Al1 B6 Ga2 (R3̄m) | WC (remark: doubtful: it includes the strain energy of another functional's geometry) | energy of mixing from AlB2 and GaB2 in the P6/mmm structure: 11.63 meV/atom